{"compound": "Tl₂ZnFeF₆", "space_group": "Immm, no. 71", "method": "r2SCAN+U shifted to the HSE06 gap", "lowest photon energy with direct absorption coefficient α_dir ≥ 1 μm⁻¹ [eV]": 4.98, "calculated onset energy in excess of the band gap E_g [eV]": 1.78, "lowest photon energy with direct absorption coefficient α_dir ≥ 10 μm⁻¹ [eV]": 5.22, "direct absorption coefficient at 589 nm [per μm]": 0.00, "limiting efficiency of a 0.5-micrometre-thick solar cell based on the direct absorption spectrum [%]": 0.0}
{"compound": "CsCu₃Zn₂V₂O₁₀Cl", "space_group": "C2, no. 5", "method": "r2SCAN shifted to the HSE06 gap", "lowest photon energy with direct absorption coefficient α_dir ≥ 1 μm⁻¹ [eV]": 3.37, "calculated onset energy in excess of the band gap E_g [eV]": 0.17, "lowest photon energy with direct absorption coefficient α_dir ≥ 10 μm⁻¹ [eV]": 3.40, "direct absorption coefficient at 589 nm [per μm]": 0.00, "limiting efficiency of a 0.5-micrometre-thick solar cell based on the direct absorption spectrum [%]": 1.7}
{"compound": "SrTiO₃", "space_group": "Imma, no. 74", "method": "r2SCAN shifted to the HSE06 gap", "lowest photon energy with direct absorption coefficient α_dir ≥ 1 μm⁻¹ [eV]": 3.72, "calculated onset energy in excess of the band gap E_g [eV]": 0.34, "lowest photon energy with direct absorption coefficient α_dir ≥ 10 μm⁻¹ [eV]": 4.04, "direct absorption coefficient at 589 nm [per μm]": 0.00, "limiting efficiency of a 0.5-micrometre-thick solar cell based on the direct absorption spectrum [%]": 0.5}
{"compound": "Rb₂VCl₄F", "space_group": "P4/mmm, no. 123", "method": "r2SCAN+U+rVV10 shifted to the HSE06 gap", "lowest photon energy with direct absorption coefficient α_dir ≥ 1 μm⁻¹ [eV]": 4.29, "calculated onset energy in excess of the band gap E_g [eV]": 1.07, "lowest photon energy with direct absorption coefficient α_dir ≥ 10 μm⁻¹ [eV]": 4.73, "direct absorption coefficient at 589 nm [per μm]": 0.00, "limiting efficiency of a 0.5-micrometre-thick solar cell based on the direct absorption spectrum [%]": 0.0}
{"compound": "Tl2InCl3", "space_group": "Cmcm", "method": "r2SCAN+rVV10 shifted to the HSE06 gap", "lowest photon energy with direct absorption coefficient α_dir ≥ 1 μm⁻¹ [eV]": 2.97, "calculated onset energy in excess of the band gap E_g [eV]": 0.01, "lowest photon energy with direct absorption coefficient α_dir ≥ 10 μm⁻¹ [eV]": 3.17, "direct absorption coefficient at 589 nm [per μm]": 0.00, "limiting efficiency of a 0.5-micrometre-thick solar cell based on the direct absorption spectrum [%]": 4.9}
{"compound": "Cs2LiAl3F12", "space_group": "R-3m", "method": "r2SCAN shifted to the HSE06 gap", "lowest photon energy with direct absorption coefficient α_dir ≥ 1 μm⁻¹ [eV]": 9.74, "calculated onset energy in excess of the band gap E_g [eV]": 0.12, "lowest photon energy with direct absorption coefficient α_dir ≥ 10 μm⁻¹ [eV]": 10.82, "direct absorption coefficient at 589 nm [per μm]": 0.00, "limiting efficiency of a 0.5-micrometre-thick solar cell based on the direct absorption spectrum [%]": 0.0}
{"compound": "CsMnCrF₆", "space_group": "P312, no. 149", "method": "r2SCAN+U shifted to the HSE06 gap", "lowest photon energy with direct absorption coefficient α_dir ≥ 1 μm⁻¹ [eV]": 5.07, "calculated onset energy in excess of the band gap E_g [eV]": 0.02, "lowest photon energy with direct absorption coefficient α_dir ≥ 10 μm⁻¹ [eV]": 8.25, "direct absorption coefficient at 589 nm [per μm]": 0.00, "limiting efficiency of a 0.5-micrometre-thick solar cell based on the direct absorption spectrum [%]": 0.0}
{"compound": "Cs₂HBr", "space_group": "R3m, no. 160", "method": "r2SCAN+rVV10 shifted to the HSE06 gap", "lowest photon energy with direct absorption coefficient α_dir ≥ 1 μm⁻¹ [eV]": 4.07, "calculated onset energy in excess of the band gap E_g [eV]": 0.11, "lowest photon energy with direct absorption coefficient α_dir ≥ 10 μm⁻¹ [eV]": 4.75, "direct absorption coefficient at 589 nm [per μm]": 0.00, "limiting efficiency of a 0.5-micrometre-thick solar cell based on the direct absorption spectrum [%]": 0.0}
{"compound": "Ca₇H₁₂At₂", "space_group": "P6̄, no. 174", "method": "r2SCAN shifted to the HSE06 gap + spin-orbit coupling", "lowest photon energy with direct absorption coefficient α_dir ≥ 1 μm⁻¹ [eV]": 3.98, "calculated onset energy in excess of the band gap E_g [eV]": 0.64, "lowest photon energy with direct absorption coefficient α_dir ≥ 10 μm⁻¹ [eV]": 4.27, "direct absorption coefficient at 589 nm [per μm]": 0.00, "limiting efficiency of a 0.5-micrometre-thick solar cell based on the direct absorption spectrum [%]": 0.0}
{"compound": "Tl2Ca3Cl8", "space_group": "C2/m", "method": "r2SCAN shifted to the HSE06 gap + spin-orbit coupling", "lowest photon energy with direct absorption coefficient α_dir ≥ 1 μm⁻¹ [eV]": 5.19, "calculated onset energy in excess of the band gap E_g [eV]": 0.01, "lowest photon energy with direct absorption coefficient α_dir ≥ 10 μm⁻¹ [eV]": 5.30, "direct absorption coefficient at 589 nm [per μm]": 0.00, "limiting efficiency of a 0.5-micrometre-thick solar cell based on the direct absorption spectrum [%]": 0.0}
{"compound": "La₄Au₂O₉", "space_group": "Pbcn, no. 60", "method": "r2SCAN shifted to the HSE06 gap", "lowest photon energy with direct absorption coefficient α_dir ≥ 1 μm⁻¹ [eV]": 3.93, "calculated onset energy in excess of the band gap E_g [eV]": 0.25, "lowest photon energy with direct absorption coefficient α_dir ≥ 10 μm⁻¹ [eV]": 4.33, "direct absorption coefficient at 589 nm [per μm]": 0.00, "limiting efficiency of a 0.5-micrometre-thick solar cell based on the direct absorption spectrum [%]": 0.1}
{"compound": "SrGa₂SiO₆", "space_group": "C2/c, no. 15", "method": "r2SCAN shifted to the HSE06 gap", "lowest photon energy with direct absorption coefficient α_dir ≥ 1 μm⁻¹ [eV]": 5.16, "calculated onset energy in excess of the band gap E_g [eV]": 0.33, "lowest photon energy with direct absorption coefficient α_dir ≥ 10 μm⁻¹ [eV]": 6.18, "direct absorption coefficient at 589 nm [per μm]": 0.00, "limiting efficiency of a 0.5-micrometre-thick solar cell based on the direct absorption spectrum [%]": 0.0}